Calculated properties

According to r2SCAN meta-GGA, tetragonal Co$_4$PtPd$_2$Ni$_3$ (#99) has a density of states N(E) averaged over approximately E$_F$ ± 0.2 eV of 0.865 states/eV per atom, a spin polarization around the Fermi energy of -62.42 % and a largest atomic spin magnetic moment of 2.116 μB.
At the r2SCAN meta-GGA level, monoclinic HfTa$_3$C$_2$ (#12) shows a crystal density of 14.39 g/cc, an average nearest-neighbor distance of 2.205 angstrom, a unit-cell parameter a of 10.04 angstrom, a lattice parameter b of 6.290 angstrom, a length of lattice vector c of 7.396 angstrom and a conventional unit cell angle β of 132.6 deg.